Calculated properties

| Compound | Symmetry | System | Functional | Remark | Result |
|---|---|---|---|---|---|
| Na4CdAs2 | R-3m | substitutional Sn on the As site, 1 in 14 | HSE06 | - | net spin moment of the cell 1 μB; largest spin moment on one atom 0.274 μB |
| CuRhF6 | R-3 | substitutional Al on the Rh site, 1 in 4 | PBEsol | - | net spin moment of the cell 8 μB; largest spin moment on one atom 0.843 μB |
| Ni6ZnSn | P-6m2 | neutral Zn on the Ni site (site 1 of 2), 24-atom cell | PBEsol | doubtful | net spin moment of the cell 0.000 μB |
| GaAl6P4As3 | R3m | neutral H interstitial, 42-atom cell | LDA | doubtful | net spin moment of the cell 0.002 μB; largest spin moment on one atom 0.000 μB |
| Cs2TeO2F4 | C2/m | substitutional Cl on the O site, 1 in 8 | LDA | - | net spin moment of the cell 1 μB; largest spin moment on one atom 0.220 μB |
| Na2YAgI6 | R3 | neutral vacant I site (3-fold site), 30-atom cell | LAK | - | net spin moment of the cell 1 μB; largest spin moment on one atom 0.201 μB |
| Rb2NiCl5 | I4mm | substitutional K on the Rb site, 1 in 8 | PBEsol | - | net spin moment of the cell 4 μB; largest spin moment on one atom 0.649 μB |
| Rb2NaMnH6 | P-3m1 | neutral vacant Mn site, 60-atom cell | TASK | - | net spin moment of the cell 13 μB |
| wurtzite ZnSe | P63mc | Re substituting for Zn, 1 in 24 | vdW-DF-cx | doubtful: the moment doesn't fit the electron count, so bands are partly filled on this k-mesh | net spin moment of the cell 0.748 μB; largest spin moment on one atom 0.429 μB |
| potassium hexafluoroiridate(IV) (K2IrF6) | P-3m1 | neutral H in an interstitial position, 27-atom cell | GAM | - | net spin moment of the cell 2 μB; largest spin moment on one atom 0.614 μB |
| Ga4P3As | P2221 | substitutional Ge on the As site, 1 in 4 | BEEF-vdW | doubtful | net spin moment of the cell 0.214 μB; largest spin moment on one atom 0.051 μB |
| GdTaO4 | P2/c | Nb substituting for Ta, 1 in 4 | PBEsol | - | net spin moment of the cell 28 μB; largest spin moment on one atom 6.871 μB |